DFT results

[rev-vdW-DF2] surface-bound CO₂ on silicon-terminated TaSi₂(10-12) (remark: the surface itself rearranges; some starts fell apart, so it may be short-lived): minimum bond length from adsorbed-species oxygen to surface tantalum = 2.08 Å, minimum bond length from adsorbed-species carbon to surface tantalum = 2.24 Å, minimum bond length from adsorbed-species carbon to surface silicon = 2.38 Å, minimum bond length from adsorbed-species oxygen to surface silicon = 1.73 Å, maximum O-C bond length within the adsorbate = 1.36 Å
[vdW-DF2] acetone adsorbed on bare cubic TaN(100), distorted, coverage 0.65 per nm², intact (remark: the thin slab distorts; the surface is metastable, as it has a lower form): min. d(O–Ta), adsorbate O to surface Ta = 1.93 Å
[vdW-DF2] O₃/Ta(110), clean surface, coverage 0.81 per nm², reacted: split into 3 × O (on Ta), 2 O-O bonds opened: min. d(O–Ta), adsorbate O to surface Ta = 2.06 Å